Formula  Space group  Theory  Net moment [μB per atom]
Pd3Bi2S2  C2/m  r²SCAN  0.0
La4Ga2O  I4/mmm  r²SCAN  0.0
LuIrSi  Pnma  r²SCAN  0.0
Rb2GeS3  C2/m  r²SCAN  0.0